Computed values

## Co8 Mn1 (space group #139)
vdW-DF2 results
near-Fermi-level density of states (DOS, window half-width ≈ 0.2 eV): 1.272 states/eV per atom
spin polarization near the Fermi level: -44.14 %
highest spin magnetic moment among all atomic sites: 2.856 μB

## Sb1 Se2 Sn1 (space group #11), -1.5% biaxial strain parallel to (001)
DFT-LDA results
near-Fermi-level density of states (DOS, window half-width ≈ 0.2 eV): 0.186 states/eV per atom